## Cu [Fm-3m], adsorbed atomic P on the (100) surface, unreconstructed, with the step along [011], on the vicinal (9 -1 1) surface with terraces 11.4 Å wide, one P per 7.6 Å of step, with P at the step, bonded to 2 Cu of the step's edge and 2 Cu of the terrace
RPBE on rescaled PBEsol geometries results
remark: not checked against measurements
ΔE vs. lowest-energy terrace site: 0.01 eV